[N12] Hf2Fe2IrRhAlIn (space group I212121): calculated band gap = 0.00 eV
[PBEsol] rhombohedral Co₂NiCu₂ (space group #166): volume = 10.8 Å³ per atom
[PBEsol] monoclinic ordered Mg₀.₂₅Hg₀.₂₅Zn₀.₃₇₅Cd₀.₁₂₅S (space group #6) (remark: doubtful: it relaxed to a cell whose proportions differ from the given one's by over 8%): formation energy = -0.78 eV per atom
[LDA] cubic HfNbMn₂ (space group #225): net magnetic moment = 0.00 μB per atom